Calculated properties

intermediate species in the vapor-phase ligand exchange of MoO2F2 with AlH3 producing MoH(O)2F and AlH2F, singlet, whose only reacting bonds are the old Mo-F and the new Mo-H, off the path
functional: r2SCAN-D4//ωB97X-D3(BJ)
remark: not checked against measurements
enthalpy minus the summed enthalpies of the isolated reactants, all at 298 K: -117.7 kJ mol⁻¹

wz-Zn0.67Mg0.33O with Y and compensating vacancies on 8.33% and 4.17% of the cation lattice sites, respectively, stress-free, one quasi-random Zn26Mg16Y4O48 cell, uniform polarization reversal through the layered hexagonal structure
functional: GGA-PBEsol
remark: the same calculation in r2SCAN+rVV10 missed its lab check; includes an atom's hop to another site; real films switch at far lower fields
theoretical intrinsic coercivity from the steepest slope of the polarization-reversal path, forward: 10.3 MV/cm
Ec,int from the path's maximum slope, backward direction: 9.5 MV/cm